formula & space group & system & theory & remark & result \\
\hline
Zn3Cd4S5Te2 & R3m & under biaxial strain of -1% in the (0001) plane & HSE & - & computed smallest direct gap 0.422 eV; energy relative to the unstrained cell 1.551 meV/atom; mean in-plane stress, positive in tension -1.003 GPa \\
InScNa2Cl6 & R3 & - & WC & - & hole mass (harmonic mean over directions) 3.168 m_e \\
Au2GeS3 & Cc & - & HSE & - & formation energy -0.12 eV/atom \\
CuCN & R3m & on the lattice of AgCN & PET-MAD-S 1.6+D3(BJ) (machine-learned potential) & doubtful: it relaxed to a cell whose proportions differ from the given one's by over 8%; without LO-TO splitting & highest zone-center phonon 2021 cm-1 \\
ZnPdBaAs2 & I-4m2 & - & MS-B86bl & - & density of states within about 0.2 eV of the Fermi level 0.481 states/eV per atom \\
Cr2FeCo3Ga2C2 & Fmmm & - & SevenNet-0 (machine-learned potential) & - & volume 10.9 Å³/atom \\
Bi2O2Te & I4/mmm & under biaxial strain of +1.6% in the (001) plane & r²SCAN & - & lowest optical phonon at the zone centre (negative if imaginary) -37.76 cm⁻¹ \\
NaCdIrH6 & F-43m & - & HSE & - & lattice constant a 6.957 Å; density 6.583 g/cm³; mean distance to the nearest neighbour 1.837 Å \\